First-principles data

| crystal | case | functional | remark | result |
|---|---|---|---|---|
| gaseous ZnEt(iPr) | name: ethyl(isopropyl)zinc | G0W0@ωB97X-D3(BJ)//ωB97X-D3(BJ) | - | binding energy of occupied level 1 (counted from the highest, with levels of like energy grouped) 8.6 eV |
| gaseous RhCp(NH3) | name: ammine(cyclopentadienyl)rhodium | G0W0@ωB97X-D3(BJ)//ωB97X-D3(BJ) | not checked against measurements | binding energy of occupied level 1 (counted from the highest, with levels of like energy grouped) 5.9 eV; binding energy of occupied level 2 (counted from the highest, with levels of like energy grouped) 6.1 eV; binding energy of occupied level 3 (counted from the highest, with levels of like energy grouped) 6.7 eV; binding energy of occupied level 4 (counted from the highest, with levels of like energy grouped) 7.1 eV; binding energy of occupied level 5 (counted from the highest, with levels of like energy grouped) 7.6 eV; binding energy of occupied level 6 (counted from the highest, with levels of like energy grouped) 7.7 eV |
| gaseous dmamp | name: 1-dimethylamino-2-methyl-2-propoxyl radical | G0W0@ωB97X-D3(BJ)//ωB97X-D3(BJ) | not checked against measurements | binding energy of occupied level 1 (counted from the highest, with levels of like energy grouped) 8.2 eV; binding energy of occupied level 2 (counted from the highest, with levels of like energy grouped) 8.4 eV; binding energy of occupied level 3 (counted from the highest, with levels of like energy grouped) 9.3 eV; binding energy of occupied level 4 (counted from the highest, with levels of like energy grouped) 9.9 eV; binding energy of occupied level 5 (counted from the highest, with levels of like energy grouped) 11.0 eV; binding energy of occupied level 6 (counted from the highest, with levels of like energy grouped) 12.3 eV |
| gaseous LuMe3 | name: trimethyllutetium | G0W0@ωB97X-D3(BJ)//ωB97X-D3(BJ) | not checked against measurements | binding energy of occupied level 1 (counted from the highest, with levels of like energy grouped) 8.8 eV; binding energy of occupied level 2 (counted from the highest, with levels of like energy grouped) 10.0 eV; binding energy of occupied level 3 (counted from the highest, with levels of like energy grouped) 13.0 eV; binding energy of occupied level 4 (counted from the highest, with levels of like energy grouped) 13.1 eV; binding energy of occupied level 5 (counted from the highest, with levels of like energy grouped) 13.2 eV; binding energy of occupied level 6 (counted from the highest, with levels of like energy grouped) 15.5 eV |
| gaseous Ni(CO)2(thf) | name: dicarbonyl(tetrahydrofuran)nickel | G0W0@ωB97X-D3(BJ)//ωB97X-D3(BJ) | not checked against measurements | binding energy of occupied level 1 (counted from the highest, with levels of like energy grouped) 7.0 eV; binding energy of occupied level 2 (counted from the highest, with levels of like energy grouped) 7.2 eV; binding energy of occupied level 3 (counted from the highest, with levels of like energy grouped) 7.3 eV; binding energy of occupied level 4 (counted from the highest, with levels of like energy grouped) 7.6 eV; binding energy of occupied level 5 (counted from the highest, with levels of like energy grouped) 11.0 eV; binding energy of occupied level 6 (counted from the highest, with levels of like energy grouped) 12.9 eV |
| gaseous MoCl3(NMe2) | name: trichloro(dimethylamido)molybdenum | G0W0@ωB97X-D3(BJ)//ωB97X-D3(BJ) | not checked against measurements | binding energy of occupied level 1 (counted from the highest, with levels of like energy grouped) 8.0 eV; binding energy of occupied level 2 (counted from the highest, with levels of like energy grouped) 8.7 eV; binding energy of occupied level 3 (counted from the highest, with levels of like energy grouped) 10.2 eV; binding energy of occupied level 4 (counted from the highest, with levels of like energy grouped) 10.9 eV; binding energy of occupied level 5 (counted from the highest, with levels of like energy grouped) 11.3 eV; binding energy of occupied level 6 (counted from the highest, with levels of like energy grouped) 11.7 eV |
| gaseous MgI2 | name: magnesium diiodide | G0W0@ωB97X-D3(BJ)//ωB97X-D3(BJ) | - | binding energy of occupied level 1 (counted from the highest, with levels of like energy grouped) 10.1 eV |
| gaseous MoCl(CO)2 | name: dicarbonylchloromolybdenum | G0W0@ωB97X-D3(BJ)//ωB97X-D3(BJ) | not checked against measurements; a ground state's spin is unsure | binding energy of occupied level 1 (counted from the highest, with levels of like energy grouped) 8.3 eV; binding energy of occupied level 2 (counted from the highest, with levels of like energy grouped) 9.0 eV; binding energy of occupied level 3 (counted from the highest, with levels of like energy grouped) 9.3 eV; binding energy of occupied level 4 (counted from the highest, with levels of like energy grouped) 9.6 eV; binding energy of occupied level 5 (counted from the highest, with levels of like energy grouped) 11.4 eV; binding energy of occupied level 6 (counted from the highest, with levels of like energy grouped) 11.9 eV |
| gaseous SeMe(OSiMe3) | name: methyl(trimethylsiloxo)selenium | G0W0@ωB97X-D3(BJ)//ωB97X-D3(BJ) | - | binding energy of occupied level 1 (counted from the highest, with levels of like energy grouped) 8.4 eV; binding energy of occupied level 2 (counted from the highest, with levels of like energy grouped) 10.2 eV; binding energy of occupied level 3 (counted from the highest, with levels of like energy grouped) 10.8 eV; binding energy of occupied level 4 (counted from the highest, with levels of like energy grouped) 11.3 eV; binding energy of occupied level 5 (counted from the highest, with levels of like energy grouped) 12.7 eV; binding energy of occupied level 6 (counted from the highest, with levels of like energy grouped) 12.9 eV |
| gaseous IrH3 | name: iridium trihydride | G0W0@ωB97X-D3(BJ)//ωB97X-D3(BJ) | not checked against measurements | binding energy of occupied level 1 (counted from the highest, with levels of like energy grouped) 9.0 eV; binding energy of occupied level 2 (counted from the highest, with levels of like energy grouped) 12.5 eV; binding energy of occupied level 3 (counted from the highest, with levels of like energy grouped) 12.8 eV |
| gaseous Rh(dmae)2 | name: bis(2-dimethylaminoethoxo)rhodium | G0W0@ωB97X-D3(BJ)//ωB97X-D3(BJ) | not checked against measurements | binding energy of occupied level 1 (counted from the highest, with levels of like energy grouped) 6.8 eV; binding energy of occupied level 2 (counted from the highest, with levels of like energy grouped) 7.0 eV; binding energy of occupied level 3 (counted from the highest, with levels of like energy grouped) 7.1 eV; binding energy of occupied level 4 (counted from the highest, with levels of like energy grouped) 7.4 eV; binding energy of occupied level 5 (counted from the highest, with levels of like energy grouped) 7.8 eV; binding energy of occupied level 6 (counted from the highest, with levels of like energy grouped) 8.4 eV |
| gaseous SiCl3(iPr-amd) | name: trichloro(N,N'-diisopropylacetamidinato)silane | G0W0@ωB97X-D3(BJ)//ωB97X-D3(BJ) | - | binding energy of occupied level 1 (counted from the highest, with levels of like energy grouped) 9.0 eV; binding energy of occupied level 2 (counted from the highest, with levels of like energy grouped) 10.3 eV; binding energy of occupied level 3 (counted from the highest, with levels of like energy grouped) 10.8 eV; binding energy of occupied level 4 (counted from the highest, with levels of like energy grouped) 11.1 eV; binding energy of occupied level 5 (counted from the highest, with levels of like energy grouped) 11.3 eV; binding energy of occupied level 6 (counted from the highest, with levels of like energy grouped) 11.7 eV |